Compound  Symmetry  Case  experimental value  Theory  Remark  Result
HfPtSi  Pnma, No. 62  germanium on the silicon site (GeSi), 1 out of 8  -  optB88-vdW  doubtful: it includes the strain energy of another functional's geometry  substitution energy 0.62 eV
WGe2 (tungsten digermanide)  I4/mmm, No. 139  silicon on the germanium site (SiGe), 1 out of 18  -  r2SCAN  -  density of states within about 0.4 eV of the Fermi level 0.216 states/eV per atom
Mo2C (dimolybdenum carbide)  P-31m, No. 162  -  Mo2C (β, hexagonal, P63/mmc): formation enthalpy -46 kJ/mol (298 K)  PBEsol  -  formation energy -0.19 eV/atom
RbAu2AsS4(010) surface  I222, No. 23  t_film = 11.8 Å  -  HSE06  -  ionization energy 6.28 eV